Simulation summary

Q: What does HSE06 give for substitutional C on the O site paired with substitutional La on the Hf site (C_O–La_Hf) in monoclinic HfO₂ (space group #14) (on the O site with 3 Hf neighbours at a mean 2.08 Å, net spin 0 μB at charge +3 and 1 μB at charge +2) (remark: it has rearranged away from the named sites; such values missed their lab check)?
A: The E_rel (q = +3, from the q = +2 geometry) is 1.52 eV, the electron–phonon coupling strength (Huang–Rhys factor) in charge state +3, from the geometry of charge state +2 is 37, the ħΩ (charge +3, +3/+2 configuration coordinate) is 36 meV, the E_rel (q = +2, from the q = +3 geometry) is 1.31 eV, the electron–phonon coupling strength (Huang–Rhys factor) in charge state +2, from the geometry of charge state +3 is 31 and the ħΩ (charge +2, +3/+2 configuration coordinate) is 37 meV.